* 2H-AlN, Al antisite on the N site (Al_N), net spin 3 μB at charge +1 and 2 μB at charge 0: HISS (remark: the carrier changes its orbital on the way; from an extrapolated curve; such barriers missed their lab check, and real ones can be far lower) classical electron trapping barrier from configuration-coordinate potential energy curves, defect charge +1 before capture 1.04 eV